Computed values

formula	symmetry	system	functional	remark	calculated band-gap energy [eV]
CdZn4SSe4	#44	-	PBE0@PBE	-	2.89
SrMgHfTiO6	#216	-	HSEsol	-	3.00
W2TeO9	#74	67% unlike-species pairs, Imma ordering	LDA	-	1.20
GaInAsBi	#156	-	LDA	-	0.00
LiOH	#160	-	PBE0	-	7.51
InSc3O6	#8	-	SCAN	-	3.87
Si6GeC5	P31m	-	HSE06@PBE	doubtful: the k-points may have missed a band edge, or a crossing of bands	2.34
HfCo6Ge6	P6/mmm	+2.4% biaxial strain in the (0001) plane	LDA	-	0.00